{"compound": "2H-tungsten diselenide", "system": "P_Se-Nb_W associate, 2H phase, experimental lattice parameters, 0 charge state, Cs symmetry", "method": "HSE06", "mean distance from P to 2 W neighbours (for the defect's P) [Å]": 2.362}